Simulation summary

crystal & space group & case & theory & result \\
\hline
PdAuCu2Sn4 & P2/m & 1 + 1 superlattice & DFT (PBE) & density 9.018 g cm⁻³; mean nearest-neighbor separation 2.710 Å; unit-cell edge length a 5.458 Å; cell parameter along the b axis 4.157 Å; unit-cell parameter c 7.346 Å; lattice angle β of the conventional cell 90.16 ° \\
Bi2Te3 & - & sheet, two layers, parallel, Te over Te & SevenNet-0+D3(BJ) (machine-learned potential) & bilayer binding energy 0.274 J/m² \\